When Ag5PdTe6 in C2/m, No. 12 is calculated with r2SCAN+rVV10, the reflectance at a wavelength of 450 nm is 25 %, the reflectance at a wavelength of 550 nm is 66 %, the reflectance at a wavelength of 633 nm is 76 % and the reflectance at a wavelength of 650 nm is 76 %.

When Mo5NiRh6 in Immm, No. 71 is calculated with DFT-r2SCAN, the reflectance at a wavelength of 450 nm is 68 %, the reflectance at a wavelength of 550 nm is 68 %, the reflectance at a wavelength of 633 nm is 70 % and the reflectance at a wavelength of 650 nm is 70 %.

When LaNiNb2N4 in Cmcm, No. 63 is calculated with DFT-r2SCAN, the reflectance at a wavelength of 450 nm is 45 %, the reflectance at a wavelength of 550 nm is 47 %, the reflectance at a wavelength of 633 nm is 47 % and the reflectance at a wavelength of 650 nm is 46 %.

When Sc2WAl3 in P63/mmc, No. 194 is calculated with DFT-r2SCAN, the reflectance at a wavelength of 450 nm is 56 %, the reflectance at a wavelength of 550 nm is 53 %, the reflectance at a wavelength of 633 nm is 54 % and the reflectance at a wavelength of 650 nm is 54 %.

When Ti5WSn2 in I4/mmm, No. 139 is calculated with DFT-r2SCAN, the reflectance at a wavelength of 450 nm is 51 %, the reflectance at a wavelength of 550 nm is 51 %, the reflectance at a wavelength of 633 nm is 50 % and the reflectance at a wavelength of 650 nm is 50 %.

We ran DFT-r2SCAN on Au5SiSb in P4/mmm, No. 123 and found that its reflectance at a wavelength of 450 nm is 64 %, its reflectance at a wavelength of 550 nm is 67 %, its reflectance at a wavelength of 633 nm is 65 % and its reflectance at a wavelength of 650 nm is 65 %.

When ScRhSi in Pnma, No. 62 is calculated with DFT-r2SCAN, the reflectance at a wavelength of 450 nm is 46 %, the reflectance at a wavelength of 550 nm is 50 %, the reflectance at a wavelength of 633 nm is 47 % and the reflectance at a wavelength of 650 nm is 47 %.

When Y6C2O2N in C2/m, No. 12 is calculated with DFT-r2SCAN, the reflectance at a wavelength of 450 nm is 24 %, the reflectance at a wavelength of 550 nm is 29 %, the reflectance at a wavelength of 633 nm is 29 % and the reflectance at a wavelength of 650 nm is 28 %.

When KGaGeTe3 in Cmcm is calculated with r2SCAN+rVV10, the reflectance at a wavelength of 450 nm is 40 %, the reflectance at a wavelength of 550 nm is 41 %, the reflectance at a wavelength of 633 nm is 39 % and the reflectance at a wavelength of 650 nm is 38 %.

When ordered Ba0.5Ca0.5CuSi in P-3m1, No. 164 is calculated with DFT-r2SCAN, the reflectance at a wavelength of 450 nm is 51 %, the reflectance at a wavelength of 550 nm is 55 %, the reflectance at a wavelength of 633 nm is 61 % and the reflectance at a wavelength of 650 nm is 62 %.

When CrB-type vanadium monoboride is calculated with DFT-r2SCAN, the reflectance at a wavelength of 450 nm is 47 %, the reflectance at a wavelength of 550 nm is 47 %, the reflectance at a wavelength of 633 nm is 54 % and the reflectance at a wavelength of 650 nm is 55 %.

We ran DFT-r2SCAN on La2Ni3AuSi4 in P-4m2 and found that its reflectance at a wavelength of 450 nm is 44 %, its reflectance at a wavelength of 550 nm is 45 %, its reflectance at a wavelength of 633 nm is 46 % and its reflectance at a wavelength of 650 nm is 47 %.